Calculated properties

hydroxyl-covered wurtzite-type ZnO(0001) bearing 5.6 bridge-bonded OH groups per square nanometer, surface O atom (bonded to Zn, and to Zn of the adsorbate; accepting an H bond from O; 0.7 Å above the adsorbate-free surface's top heavy atom) beside the adsorbed product of the step O-ZnEt* + H2O2 → O-Zn(OEt)* + H2O (earlier: ZnEt2 binds at O-H and loses Et as C2H6), coverage 0.92 per nm² | r²SCAN+rVV10 (remark: the slab has an unscreened polarization field; the product may have lower forms) | bonded O–Zn distance: 1.90 Å | O–Zn(ads) bond length: 1.81 Å | H···A contact length of the accepted hydrogen bond (D = O): 1.87 Å